Task: estimate the mBEEF result for MgInVCl6 (P312) (remark: doubtful: it includes the strain energy of another functional's geometry).
Answer: enthalpy of formation -1.6 eV atom⁻¹

Task: estimate the HSE06 hybrid DFT result for a Ni-for-Au substitution (NiAu) in orthorhombic RbKAuSb (No. 38) (substitution level 1/8).
Answer: computed widest gap in the density of states around E_F 1.552 eV, computed energy of the lowest unoccupied state relative to the highest occupied state 1.552 eV, total spin magnetic moment of the cell 1 μ_B and highest spin moment of any atom 0.979 μ_B

Q: What does v2-sregTM give for a (001)-oriented film of MgPd2As (around 8 Å in thickness, indices relative to the ordered structure's axes)?
A: The E_vac − E_F is 4.5 eV.

Q: What does PET-OMat-S (machine-learned potential) give for the monoclinic PdNi2Ge2(010) surface (No. 6) (d_slab = 5.5 Å)?
A: The surface formation energy is 1.3 J/m^2.